Mg₁₃Sn₃B₇ in P3̄ was studied in DFT-r2SCAN, where its formation energy equals -0.07 eV atom⁻¹. Within HSEsol, CsNa5Te3 in P42/mnm is found to have a calculated electronic band gap of 2.30 eV.